- the reaction CH2CHCH* + O* → CHCHCH* + OH* on Ir(100): optB88-vdW//rev-vdW-DF2 (remark: not checked against measurements) reaction energy relative to isolated adsorbed species, without coadsorbate interactions -0.60 eV
- PtAl2 (Fm-3m, no. 225), solute W atoms, element-rich limits at μ_i = μ_i(pure element) or where a vacancy formation energy reaches zero, other compounds neglected: r2SCAN (remark: this method missed its lab check) equilibrium E_a for Al-vacancy-assisted diffusion from the ground-state site, Pt-rich 2.69 eV, equilibrium activation energy for diffusion by the Al vacancy mechanism, relative to its most stable site (Al-rich limit) 4.49 eV
- aqueous-phase Hf–O bond breaking by HCl in the Hf(OH)3-OZr(OH)3 cluster modelling doped or mixed-composition HfO2, 3 additional explicit water molecules, 1 M preassociated etchant, incoming ligand binds to the metal first: PBE0-D3(BJ)/SMD//B3LYP-D4 (remark: this method missed its lab check; the change with temperature is unreliable; the metal has fewer neighbors than in many solids, so may react far more easily than its film; the metal may hold too few waters; ωB97M-V's barriers on metals are below measured ones; forms with a further bridge, which can be much lower, were left out) common logarithm of the transition-state theory (TST) rate per bond per second with 1 molar pre-associated etchant at 80 °C 5.2
- amorphous In-Ga oxide (In:Ga = 1:5), Ga atom (bonded to 4 O; 3.92 Å from the defect) at an O vacancy (charge +2; the missing O was bonded to 3 Ga; nearest metals Ga at 1.8 Å, Ga at 2.0 Å, Ga at 2.3 Å, Ga at 2.5 Å and Ga at 3.2 Å): LAK on r²SCAN geometries (remark: such values missed their lab check; a learned potential made the glass; includes a lasting rearrangement of the glass) gallium-71 quadrupolar coupling C_Q -18.9 MHz
- diamond-cubic Ge, In_Ge-Sb_Ge pair, at the measured lattice, charge 0, atom: In with 3 Ge at 2.54 Å and 1 Sb at 2.74 Å, part of the defect: PBEsol ΔSCF on r²SCAN geometries (remark: such values missed their lab check, which had only other elements; one k-point can split like atoms by about 0.3 eV) ΔE_B(In 3d) relative to In_Ge (q = -1) 0.40 eV
- α-quartz SiO2 (P3221), Mg on Si's site next to Mg on Si's site, in its lowest form at each charge: HSEsol (remark: depends on the cell's size; not checked against measurements) Ω_rel at q = 0 21.8 Å³, slope of the defect formation energy versus biaxial strain in the (001) plane (tensile positive) for charge state 0 -72 meV/%, rate of change of the formation energy with uniaxial-stress tensile strain along [100], q = 0, lowest value over orientations -82 meV/%, rate of change of the formation energy with uniaxial-stress tensile strain along [100], q = 0, highest value over orientations 40 meV/%
- clean Ni(100) slab, etch step HF(g) → F (on 2 Ni) + H (on 2 Ni) (HF breaking its H-F bond), periodic surface cell, 0.96 nm² in area: r²SCAN+rVV10 Bader charge of the reacting F at the TS -0.69 e, Bader charge of the reacting H at the TS 0.34 e
- amorphous multicomponent oxide with In, Ga and Zn cations in a mole ratio of 5:1:6, O atom (bonded to 2 In, 1 Ga and 1 Zn at 1.84 to 2.22 Å), defect-free, melt-quenched sample 6: LAK on r²SCAN geometries (remark: such values missed their lab check; a learned potential made the glass) C_Q(¹⁷O) -3.06 MHz